wurtzite GaN (space group P63mc), B on Ga's site next to a vacancy of Ga, charge 0, spin 3/2, about C1 symmetry, nucleus: Ga with 4 N at 1.92 to 1.95 Å, 5.44 Å from the atom with the most spin by DD-PBE0 on HSE06 geometries -> e²qQ/h for ⁶⁹Ga 10.6 MHz, Voronoi spin population of the atom -0.005 electrons